[HSE06] C_Si + F near the 4H-SiC/SiO₂ interface (polar faces), 3.2 Å deep in 4H-SiC, interface 1, Si-face (0001) 4H-SiC/SiO₂ (remark: one site in one model; includes a wider rearrangement of the stack; not checked against measurements): binding energy (positive if bound) relative to interstitial F 7.3 Å into the 4H-SiC (Fermi level at the VBM of 4H-SiC) = 3.19 eV